Relaxed structures from a DFT study of the aqueous equilibrium [Mo(OH)4(H2O)2] + C6H6O2 ⇌ [Mo(C6H4O2)(OH)2(H2O)2] + 2 H2O; ligand, in any protonation state: catecholate

They can include metastable forms and fragments. Learned potentials proposed many of the starting structures.

A dissolved species with 12 outer waters (6 C, 34 H, 1 Mo and 18 O atoms, triplet), relaxed in B3LYP-D4 in a continuum of water:
59
pbc="F F F"
Mo 0.286 0.315 -1.276
O -0.448 -1.494 -0.587
C -1.783 -1.49 -0.362
C -2.499 -2.591 0.112
C -3.881 -2.471 0.327
C -4.538 -1.261 0.074
C -3.821 -0.149 -0.393
C -2.448 -0.266 -0.609
O -1.659 0.756 -1.028
H -1.976 -3.529 0.31
H -4.445 -3.332 0.696
H -5.614 -1.177 0.244
H -4.316 0.806 -0.585
O 0.234 1.023 0.887
O 2.151 -0.12 -0.827
O 0.977 2.251 -1.909
O 0.238 -0.134 -3.124
H -0.591 0.76 1.387
H 0.968 0.676 1.46
H 2.305 -1.035 -0.54
H 1.538 2.782 -1.268
H 0.292 2.875 -2.285
H 0.1 -1.073 -3.408
O -2.222 3.374 -0.438
H -1.524 3.607 0.21
H -2.095 2.406 -0.589
O 2.102 -0.057 2.538
H 2.871 0.338 2.076
H 1.941 -0.953 2.14
O -0.949 3.862 -2.792
H -0.678 4.789 -2.877
H -1.483 3.818 -1.955
O 0.158 0.438 4.436
H 0.931 0.281 3.847
H 0.217 -0.246 5.121
O 3.722 1.344 0.748
H 3.214 0.799 0.083
H 4.659 1.23 0.527
O 3.074 -3.634 -0.335
H 3.743 -3.046 -0.72
H 3.556 -4.442 -0.096
O 0.559 -3.807 -1.622
H 0.171 -3.003 -1.199
H 1.48 -3.823 -1.289
O 1.269 -2.395 1.453
H 0.608 -2.08 0.797
H 1.936 -2.866 0.909
O -1.778 0.347 2.503
H -2.065 -0.559 2.309
H -1.181 0.278 3.288
O 0.047 -2.717 -4.05
H -0.854 -2.995 -4.276
H 0.269 -3.214 -3.22
O 2.442 3.638 -0.174
H 2.967 2.913 0.238
H 1.715 3.825 0.458
O 0.044 3.731 1.25
H -0.058 3.95 2.189
H 0.123 2.746 1.214

A dissolved species with 12 outer waters (6 C, 34 H, 1 Mo and 18 O atoms, triplet), relaxed in B3LYP-D4 in a continuum of water:
59
pbc="F F F"
Mo 0.53 0.011 -1.044
O -0.65 -1.703 -1.108
C -1.979 -1.436 -1.061
C -2.973 -2.417 -1.09
C -4.321 -2.033 -1.026
C -4.672 -0.682 -0.934
C -3.679 0.308 -0.906
C -2.337 -0.07 -0.975
O -1.306 0.81 -0.971
H -2.688 -3.469 -1.162
H -5.099 -2.8 -1.049
H -5.725 -0.391 -0.884
H -3.935 1.368 -0.835
O 0.22 0.017 1.151
O 2.234 -0.765 -0.505
O 1.504 1.932 -0.99
O 0.746 0.021 -2.97
H -0.503 0.532 1.582
H 1.013 0.087 1.75
H 2.297 -1.673 -0.127
H 1.383 2.45 -0.138
H 1.197 2.562 -1.705
H 0.566 -0.85 -3.391
O 2.329 0.242 2.804
H 3.057 0.454 2.169
H 2.498 -0.686 3.105
O 4.076 0.714 0.759
H 3.456 0.161 0.208
H 4.901 0.209 0.8
O -1.725 3.152 0.4
H -1.873 2.705 1.26
H -1.594 2.387 -0.208
O -0.02 -3.985 0.194
H -0.594 -4.02 0.975
H -0.28 -3.152 -0.279
O 2.814 -2.383 3.377
H 2.68 -2.759 2.472
H 2.151 -2.819 3.934
O 0.894 2.369 3.621
H 1.483 1.585 3.488
H 1.178 2.794 4.444
O -1.516 1.527 2.654
H -2.11 1.084 3.278
H -0.756 1.865 3.186
O 0.005 -2.653 -3.602
H 0.769 -3.25 -3.574
H -0.244 -2.515 -2.659
O 2.474 -3.212 0.784
H 3.111 -3.852 0.431
H 1.573 -3.595 0.604
O 0.949 3.515 1.06
H 0.994 3.168 1.978
H -0.014 3.5 0.838
O 0.622 3.633 -2.85
H 0.102 4.324 -2.412
H -0.038 3.081 -3.341
O -0.969 1.804 -4.12
H -1.814 1.701 -3.656
H -0.388 1.101 -3.734

A dissolved species with 12 outer waters (6 C, 34 H, 1 Mo and 18 O atoms, singlet), relaxed in B3LYP-D4 in a continuum of water:
59
pbc="F F F"
Mo 0.244 -0.872 -0.496
O -1.675 -0.242 -0.143
C -2.427 -0.118 -1.264
C -3.79 0.189 -1.255
C -4.481 0.32 -2.47
C -3.812 0.149 -3.685
C -2.441 -0.156 -3.7
C -1.75 -0.292 -2.494
O -0.425 -0.572 -2.414
H -4.301 0.325 -0.299
H -5.548 0.558 -2.46
H -4.352 0.253 -4.63
H -1.904 -0.289 -4.643
O 0.908 -0.221 1.411
O 2.327 -0.787 -1.031
O 0.174 -2.561 -0.267
O 0.577 1.515 -0.756
H 0.377 -0.197 2.26
H 1.877 -0.164 1.59
H 2.664 -0.564 -1.938
H 2.976 -0.509 -0.344
H 1.024 1.785 -1.609
H 1.144 1.849 -0.044
O 1.401 -3.735 1.99
H 0.845 -3.427 2.746
H 0.98 -3.348 1.193
O 1.712 2.203 -3.069
H 2.323 2.951 -2.995
H 2.273 1.429 -3.315
O -0.184 -2.869 4.08
H -0.341 -1.898 3.968
H 0.239 -2.958 4.948
O -2.782 0.419 2.206
H -2.408 0.145 1.325
H -2.854 1.398 2.129
O 2.991 -0.167 -3.55
H 3.85 -0.36 -3.954
H 2.306 -0.699 -4.045
O -2.895 3.164 1.757
H -2.326 3.667 2.359
H -2.431 3.193 0.882
O 3.922 -2.796 2.266
H 3.002 -3.162 2.155
H 4.488 -3.363 1.721
O 3.597 -0.309 1.316
H 3.827 -1.206 1.685
H 4.264 0.312 1.643
O -0.577 -0.217 3.573
H -0.335 0.482 4.225
H -1.446 0.053 3.163
O -1.689 3.135 -0.704
H -1.349 4.002 -0.972
H -0.904 2.539 -0.722
O 0.891 -1.498 -4.515
H 0.333 -1.149 -3.761
H 0.498 -1.121 -5.317
O 0.122 1.728 5.407
H 0.933 1.492 5.886
H 0.335 2.57 4.974

A dissolved species with 12 outer waters (6 C, 34 H, 1 Mo and 18 O atoms, singlet), relaxed in B3LYP-D4 in a continuum of water:
59
pbc="F F F"
Mo 0.013 -0.114 0.324
O -1.966 0.348 0.575
C -2.714 0.135 -0.535
C -4.104 0.273 -0.573
C -4.791 0.043 -1.776
C -4.092 -0.32 -2.931
C -2.695 -0.458 -2.899
C -2.008 -0.231 -1.706
O -0.659 -0.333 -1.584
H -4.638 0.558 0.337
H -5.879 0.15 -1.804
H -4.631 -0.499 -3.865
H -2.135 -0.743 -3.793
O 0.632 0.788 2.211
O 2.015 0.045 -0.368
O 0.108 -1.729 0.94
O 0.069 2.096 -0.256
H -0.009 0.681 2.96
H 1.515 0.518 2.569
H 2.338 -0.502 -1.127
H 2.786 0.442 0.119
H 0.73 2.414 -0.921
H -0.1 2.804 0.416
O -1.189 0.311 4.159
H -1.371 -0.631 3.905
H -0.882 0.291 5.077
O 2.992 -0.164 3.159
H 2.82 -1.123 2.962
H 3.187 -0.101 4.106
O 0.984 -3.437 -1.173
H 1.425 -4.2 -0.771
H 0.661 -2.903 -0.416
O -1.585 -2.178 3.129
H -1.238 -2.922 3.644
H -0.987 -2.103 2.352
O 2.329 -2.639 2.315
H 1.508 -2.381 1.835
H 2.04 -3.273 2.988
O 1.728 2.733 -2.312
H 2.664 2.68 -2.068
H 1.544 1.892 -2.805
O 2.626 -1.628 -2.395
H 3.533 -1.958 -2.477
H 2.094 -2.373 -2.014
O 4.028 1.124 1.013
H 4.896 0.782 0.752
H 3.818 0.68 1.87
O -2.557 2.119 2.484
H -2.185 1.622 3.24
H -2.431 1.479 1.731
O -0.666 3.887 1.637
H 0.001 3.988 2.333
H -1.359 3.288 2.026
O 1 0.374 -3.528
H 0.315 0.125 -2.845
H 1.696 -0.297 -3.376
O -0.247 0.229 -5.981
H 0.202 0.263 -5.102
H -1.18 0.076 -5.77
